Calculated properties

Task: estimate the HSE06 result for Ti6HfNb2In3 in Cmmm ((001) in-plane biaxial strain of -2.4%).
Answer: V/N 18.3 Å^3/atom

Task: estimate the PBEsol result for Zr2TiHfN4 in P3m1.
Answer: V/N 11.1 Å^3/atom

Task: estimate the HSE06 result for TiCd2 in P4/nmm (remark: doubtful: it includes the strain energy of another functional's geometry).
Answer: formation enthalpy -0.02 eV atom⁻¹

Q: What does LDA give for SnSeS4 in P2/m (at 8 GPa) (remark: without LO-TO splitting)?
A: The top zone-centre optical mode is 359 cm⁻¹.

Q: What does HSE12s give for V3Ag in Cmmm (remark: doubtful: it relaxed to a cell whose proportions differ from the given one's by over 8%)?
A: The lowest zone-centre optic mode frequency (negative when imaginary) is 47.59 cm⁻¹.

Q: What does PBEsol give for NaB2NbO6 in R-3 (remark: without LO-TO splitting)?
A: The top zone-centre optical mode is 1210 cm⁻¹.

Task: estimate the HSE06 result for Sn2Ge3Si3 in Pm.
Answer: calculated band gap 0.54 eV

Q: What does rev-vdW-DF2 give for Ru2Si in I4/mmm (on the lattice of Pt2Si) (remark: without LO-TO splitting)?
A: The top zone-centre optical mode is 354 cm⁻¹.

Q: What does mBEEF give for MgNi2Al in P4/mmm (uniaxial [110] strain of +2.25%, laterally clamped)?
A: The DOS within ~0.2 eV of EF is 0.530 states/eV per atom, the average band velocity magnitude at EF is 5.027 10⁵ m/s, the strain-induced change in total energy is 5.132 meV per atom and the applied uniaxial stress (σ > 0 for tension) is 5.443 GPa.

Q: What does r2SCAN give for BaPbO3 in C2/m?
A: The average distance from the Ba site to its 6 nearest neighbors is 2.704 Å.

Q: What does BLYP give for LaCdZnAl2 in I-4m2?
A: The DOS within ~0.2 eV of EF is 0.341 states/eV per atom.

Task: estimate the HSE06 result for Zn2SSe in P-4m2 (at 4.5 GPa) (remark: without LO-TO splitting).
Answer: top zone-centre optical mode 338 cm⁻¹

Task: estimate the HSEsol result for LiAuGe2 in P-6m2 (remark: doubtful: so small a gap may close between the k-points).
Answer: calculated band gap 0.08 eV

Q: What does MACE-MPA-0 (machine-learned potential) give for HfFe4Au in F-43m?
A: The lowest zone-centre optic mode frequency (negative when imaginary) is 93.05 cm⁻¹.

Q: What does rev-vdW-DF2 give for Ti2AlC in R-3m?
A: The DOS within ~0.2 eV of EF is 0.365 states/eV per atom, the average band velocity magnitude at EF is 3.862 10⁵ m/s and the ΔE (vs. P63/mmc phase) is 41.01 meV per atom.

Task: estimate the PBEsol result for Sr2CaAu in P4mm.
Answer: C33 37.39 GPa, C44 13.77 GPa, ħω_p (directional average) 3.541 eV, unscreened plasma energy in the basal plane 3.350 eV, Drude plasma frequency for light polarized along c 3.894 eV and ρ0λ averaged over transport directions 20.39 10⁻¹⁶ Ω m²